First-principles data

CdSnZn2Te4 in I-4 (uniaxial strain ε = +0.75% along [001]) was studied in HSE06, where its mean lateral strain ε_lat equals -0.286 %.
LuPO4 in P4/nbm was studied in GGA-PBEsol, where its theoretical density equals 7.231 g/cm3, its mean NN distance equals 1.690 Å, its cell parameter a equals 5.329 Å, its lattice constant c equals 4.365 Å and its P-site bond length averaged over the 4 nearest neighbours equals 1.562 Å. Measurements on LuPO4 (I41/amd) find a density of 6.5 g/cm³ (single crystal, Ce-activated).